Calculated properties

MoNb₂Si₂ (space group P4/mbm, no. 127) / r2SCAN / volume: 15 A^3/atom
CdSnPAs (space group I2₁2₁2₁, no. 24) / LDA / lowest zone-center optical phonon frequency (negative if imaginary): 48.71 cm⁻¹
ScPtAg (space group I4mm, no. 107) / SCAN / DOS within ~0.2 eV of E_F: 0.470 states/eV per atom / average band velocity magnitude at E_F: 4.966 10⁵ m/s
HP3-silicon disulfide, -0.8% equibiaxial strain in (100) / HSE06+BSE / n(589 nm) with excitonic effects: 2.522
LaCoSn₅ (space group P4/mmm, no. 123) / HSE06 / theoretical VBM–CBM gap: 0.0 eV
cubic lead fluoride / r2SCAN / theoretical minimum direct band gap: 5.075 eV; vs experiment: band gap = 5.0 eV (cubic)
Nb₃VPt₆Zn₂ (space group I4mm, no. 107) / r2SCAN / DOS within ~0.4 eV of E_F: 0.507 states/eV per atom / maximum zone-centre phonon frequency ω_max of the modelled cell: 253.6 cm⁻¹ / mixing enthalpy with respect to P4/mmm V₂Pt₃Zn and P4/mmm Nb₂Pt₃Zn: 6.780 meV atom⁻¹
KCuCl₂ (space group I4̄2d, no. 122), +0.75% equibiaxial strain in (001) / CHGNet 0.3.0 (machine-learned potential) / strain energy: 0.378 meV atom⁻¹ / mean in-plane stress (negative in compression): 0.341 GPa
YMn₂Ge₂ (space group I4/mmm, no. 139) / PBEsol+DMFT / largest paramagnetic-state d-shell local moment at long times: 3.130 μ_B / maximum instantaneous local moment of a d shell: 3.389 μ_B
ScAlN2 (space group Pmc21), +1.5% uniaxial strain along [010] / GLLB-SC / theoretical VBM–CBM gap: 3.3 eV
calcium orthogermanate (Ca₂GeO₄) (space group Fddd, no. 70) / WC / reciprocal of the direction-averaged inverse hole effective mass: 1.562 m_e
V₂Sn (space group I4/mmm, no. 139), -2% equibiaxial strain in (100) / r2SCAN / volume: 15 A^3/atom
MoSnPtS₆ (space group Cm, no. 8) / rVV10 / lowest zone-center optical phonon frequency (negative if imaginary): 55.23 cm⁻¹
Au₆TeSe₆ (space group R3̄m, no. 166) / SevenNet-l3i5 (machine-learned potential) (remark: doubtful: the cell is unstable against strain in DFT) / bulk elastic modulus: 61 GPa
MgBi₂O₆ (space group P3̄1m, no. 162) / r2SCAN+D3(BJ)-ATM (remark: doubtful) / reciprocal of the direction-averaged inverse hole effective mass: 3.992 m_e
ScPdAuZn (space group F4̄3m, no. 216) / HSE06 / bulk elastic modulus: 121 GPa
CdHgZnTe₃ (space group Imm2, no. 44) / r2SCAN / volume: 33 A^3/atom
Zn7Se2S4Te (space group Cm) / PET-OMAD-S (machine-learned potential) / S-wave velocity of the polycrystalline material: 2.504 km/s / Θ_D (elastic): 300.9 K
PbBrI (space group P21/m) / r2SCAN+rVV10 / length of lattice vector a: 7.367 Å / unit-cell parameter b: 4.484 Å / cell length c: 7.752 Å / crystallographic density D_x: 5.798 g/cm^3 / average nearest-neighbor distance: 3.105 Å / angle β between the conventional lattice vectors a and c: 112.2 °
ordered Al₀.₂₅In₀.₂₅Ga₀.₅P₀.₇₅As₀.₂₅ (space group Cm, no. 8) / HISS / theoretical VBM–CBM gap: 2.4 eV
InGaAlN₃ (space group Cm, no. 8) / PET-OMAD-S+D3(BJ) (machine-learned potential) / lowest zone-center optical phonon frequency (negative if imaginary): 128.6 cm⁻¹ / orientation-averaged phonon thermal conductivity at room temperature: 67.69 W m⁻¹ K⁻¹ / isotopically pure lattice thermal conductivity κ_pure at room temperature, averaged over x, y and z: 69.05 W m⁻¹ K⁻¹
Nb₈Ni₃Ru (space group C2/m, no. 12), -2% equibiaxial strain in (001) / PET-OMAD-S (machine-learned potential) / volume: 15 A^3/atom
Ga₇P₄N₃ (space group R3m, no. 160) / PET-OMat-S (machine-learned potential) / E_f: -0.2 eV/atom
Ga₂AlP₂N (space group Imm2, no. 44) / MACE-MPA-0 (machine-learned potential) / E_f: -0.5 eV/atom
Zn₃Sb₆SeS₂ (space group Cm, no. 8) / B3LYP (remark: doubtful: it includes the strain energy of another functional's geometry) / mixing enthalpy with respect to R3m ZnSb₂Se and R3m ZnSb₂S: -0.996 meV atom⁻¹
Y₃TiN₄ (space group Cmmm, no. 65) / WC / volume: 13 A^3/atom
zinc germanium nitride (ZnGeN₂) (space group P6₃/mmc, no. 194) / r2SCAN (remark: doubtful: the cell is unstable against strain in DFT) / C11: 116.1 GPa / C12: 61.20 GPa / C13: 64.00 GPa / C33: 362.9 GPa / C44: -48.98 GPa
K2LaYO4 (space group P2/m) / vdW-DF3-opt2 (remark: without LO-TO splitting) / ω_max(Γ): 479 cm⁻¹
SnSiC (space group P3̄m1, no. 164) / PBEsol / bulk elastic modulus: 97 GPa
Ca₂Na₂SeTeF₂ (space group P4mm, no. 99) / r2SCAN+rVV10 / conduction-band effective mass: 0.35 m_e
Zr₃PtS₄Se₂Te₂ (space group P1, no. 1) / LDA / E_f: -1.1 eV/atom
Eu₂NiPdZn₂Al₄ (space group Amm2, no. 38) / PBEsol / mixing enthalpy with respect to I4mm EuNiZnAl₂ and I4mm EuPdZnAl₂: 0.496 meV atom⁻¹ / Poisson's ratio from the Hill-averaged bulk and shear moduli: 0.319 / longitudinal acoustic velocity (polycrystalline average): 4.435 km/s / S-wave velocity of the polycrystalline material: 2.287 km/s / Θ_D (elastic): 288.5 K